DFT results

1. CaBiO(PO4) (space group P-1): r2SCAN+rVV10 density 5.48 g/cm^3, E_compound − E_competing phases -6 meV per atom, crystal binding energy relative to isolated atoms 5.39 eV atom⁻¹
2. hexagonal thorium nitride (ThN) (space group P6_3/mmc): r²SCAN shear modulus 90 GPa, Young's modulus 229 GPa
3. monoclinic O4RuTi (space group P2_1/c): r2SCAN+U ΔE_f -2.26 eV atom⁻¹
4. cubic AgCu2Mg (space group Fm-3m): r²SCAN ΔE_f 0.01 eV atom⁻¹
5. Cu3Sn (space group Cmcm), (010) surface: r²SCAN surface energy γ 0.91 J m⁻²
6. tetragonal Nd2PbPd (space group I4/mmm): r²SCAN density 9.10 g/cm^3, E_compound − E_competing phases 156 meV per atom, D(E_F) 0.55 per eV per atom
7. hexagonal Mn3N (space group P6_322): the RPA on formation and cohesion (on r2SCAN's orbitals) (remark: from α-Mn) RPA formation energy -0.24 eV atom⁻¹; vs expt.: Mn3N (phase not stated): formation enthalpy -31.2 kcal/mol (298 K)
8. monoclinic BaO9S3 (space group P2/c): HSE06 ΔE_f -1.65 eV atom⁻¹
9. rhombohedral FeNi2O6Ru (space group R3), (0001) surface plane: r2SCAN+U surface energy γ 1.15 J m⁻²
10. triclinic Bi2O6Ru (space group P-1): r²SCAN largest site-resolved magnetic moment 1.38 μ_B, saturation magnetisation μ_0M_s 0.00 T, energetic preference for ferromagnetism over the lowest-lying alternative ordering -152 meV per magnetic atom
11. monoclinic Fe3InO6 (space group Cm): r2SCAN+U density 5.63 g/cm^3, E_compound − E_competing phases 100 meV per atom
12. triclinic Cr2Mo2Te5 (space group P-1): r2SCAN+rVV10 (remark: the magnetic order is undecided) largest site-resolved magnetic moment 3.69 μ_B, saturation magnetisation μ_0M_s 0.38 T, spin polarization ratio at the Fermi energy (absolute value) 41 %, energetic preference for ferromagnetism over the lowest-lying alternative ordering 0.0 meV per magnetic atom